Simulation summary

compound & symmetry & case & method & remark & result \\
\hline
orthorhombic Cs$_{2}$CdS$_{2}$ & Ibam, no. 72 & +1.6% biaxial (010) strain at constant perpendicular cell length & DFT (PBEsol) & without LO-TO splitting & highest Γ-point phonon frequency 261 cm^-1 \\
tetragonal MgHfGa$_{6}$ & P4/mmm, no. 123 & - & DFT (r2SCAN) & - & DOS within ~0.2 eV of E$_{F}$ 0.325 states/eV per atom \\